DFT results

Formula; Symmetry; Case; Theory; Remark; Result; measured
chalcopyrite ZnSiSb2; -; -; r2SCAN+rVV10; -; largest eigenvalue of κ_lat (r2SCAN, phonon BTE, T = 300 K) 21.87 W/mK; -
Ca3SnN3; R-3; -; r2SCAN; -; largest eigenvalue of κ_lat (r2SCAN, phonon BTE, T = 300 K) 4.69 W/mK; -
Mg2InSbO6; R3, No. 146; temperature: 300, grain: 20; r2SCAN; -; "largest eigenvalue of κ_lat (r2SCAN, phonon BTE, T = 300 K) 10.53 W/mK; average lattice thermal conductivity κ_L at 300 K without isotope scattering (Boltzmann transport equation, r2SCAN) 10.36 W/mK; four-phonon scattering fraction for heat-carrying modes at 300 K from the Boltzmann transport equation with r2SCAN 4.0 %; phonon MFP at 50% of cumulative κ_L at 300 K from the Boltzmann transport equation with r2SCAN 86.6 nm; κ_L along a at 300 K (BTE, r2SCAN) 10.20 W/mK; κ_lat,b (300 K, BTE, r2SCAN) 10.20 W/mK"; -
Mg4Te3Se; Pmm2, No. 25; temperature: 300; r2SCAN+rVV10; -; "largest eigenvalue of κ_lat (r2SCAN, phonon BTE, T = 300 K) 10.98 W/mK; average lattice thermal conductivity κ_L at 300 K without isotope scattering (Boltzmann transport equation, r2SCAN) 10.41 W/mK; four-phonon scattering fraction for heat-carrying modes at 300 K from the Boltzmann transport equation with r2SCAN 15.0 %; phonon MFP at 50% of cumulative κ_L at 300 K from the Boltzmann transport equation with r2SCAN 110.9 nm; κ_L along a at 300 K (BTE, r2SCAN) 10.98 W/mK; κ_lat,b (300 K, BTE, r2SCAN) 9.38 W/mK"; -
CaGeO3 perovskite; Pnma; -; r2SCAN; -; largest eigenvalue of κ_lat (r2SCAN, phonon BTE, T = 300 K) 9.24 W/mK; -
chalcopyrite CdSnAs2; I-42d, No. 122; temperature: 300; r2SCAN; without scattering by electrons; "largest eigenvalue of κ_lat (r2SCAN, phonon BTE, T = 300 K) 8.62 W/mK; average lattice thermal conductivity κ_L at 300 K without isotope scattering (Boltzmann transport equation, r2SCAN) 8.70 W/mK; κ_L along a at 300 K (BTE, r2SCAN) 8.62 W/mK; κ_lat,b (300 K, BTE, r2SCAN) 8.62 W/mK; c-axis phonon thermal conductivity κ_ph at T = 300 K (Boltzmann transport equation, r²SCAN meta-GGA) 8.55 W/mK"; thermal conductivity = 4 W/(m K) (298 K)
chalcopyrite AgAlTe2; -; temperature: 300; r2SCAN+rVV10; -; "largest eigenvalue of κ_lat (r2SCAN, phonon BTE, T = 300 K) 1.55 W/mK; average lattice thermal conductivity κ_L at 300 K without isotope scattering (Boltzmann transport equation, r2SCAN) 1.51 W/mK; four-phonon scattering fraction for heat-carrying modes at 300 K from the Boltzmann transport equation with r2SCAN 26.4 %; phonon MFP at 50% of cumulative κ_L at 300 K from the Boltzmann transport equation with r2SCAN 48.6 nm; κ_L along a at 300 K (BTE, r2SCAN) 1.55 W/mK; κ_lat,b (300 K, BTE, r2SCAN) 1.55 W/mK"; -
Cd3BeTe4; P-43m; -; r2SCAN; -; "largest eigenvalue of κ_lat (r2SCAN, phonon BTE, T = 300 K) 4.71 W/mK; r2SCAN isotope effect P = (κ_pure − κ_nat)/κ_nat on the lattice thermal conductivity at 300 K 2.38 %"; -
lutetium selenide LuSe2; C2/m, No. 12; -; r2SCAN; -; largest eigenvalue of κ_lat (r2SCAN, phonon BTE, T = 300 K) 5.59 W/mK; -
YPO4; P2_1/c, No. 14; -; r2SCAN; -; largest eigenvalue of κ_lat (r2SCAN, phonon BTE, T = 300 K) 3.97 W/mK; -
BaZn2BeO4; I-42m; -; r2SCAN; -; largest eigenvalue of κ_lat (r2SCAN, phonon BTE, T = 300 K) 5.55 W/mK; -
ThGeO4; I4_1/a, No. 88; -; r2SCAN; -; largest eigenvalue of κ_lat (r2SCAN, phonon BTE, T = 300 K) 9.22 W/mK; -